Calculated properties

| Formula | Space group | System | Theory | Remark | Anisotropic hyperfine constant b of ⁹³Nb (A∥ = a + 2b) [MHz] |
|---|---|---|---|---|---|
| C | Fd-3m | Nb on C's site, charge 0, spin 1/2, about D2d symmetry, nucleus: Nb with 12 C at 1.89 to 2.59 Å, part of the defect and with the most spin | PBEsol on HSE06 geometries | transition-metal guests' couplings missed their lab check; the orbital term is left out, and may be large | -77.8 |